Calculated properties

Zn2GeS4 (I-42m); DFT (r2SCAN); bulk modulus: 48 GPa
Li9Al10O19 (R3); DFT (r2SCAN); bulk modulus: 146 GPa
DyAlB4 (Pbam, No. 55); DFT (r2SCAN); bulk modulus: 185 GPa
NiBeSi (Pnma); DFT-PBEsol; bulk modulus: 175 GPa
Hf2Mo2C3 (C2/m, No. 12); DFT (r2SCAN); bulk modulus: 223 GPa
half-Heusler LiMgAs; DFT (r2SCAN); bulk modulus: 47 GPa
terbium niobate (I41/amd, No. 141); DFT (r2SCAN); bulk modulus: 139 GPa
TiCo4BeGa2 (P4/mmm); DFT (r2SCAN); bulk modulus: 171 GPa
LiYMgMoN4 (Pc, No. 7); DFT (r2SCAN); bulk modulus: 89 GPa
Bi2SnS4 (P63mc); r²SCAN+rVV10; bulk modulus: 40 GPa
LiInSe2 (Pna21); r²SCAN+rVV10; bulk modulus: 35 GPa
BiScO4 (Cmmm, No. 65); r²SCAN+rVV10; bulk modulus: 171 GPa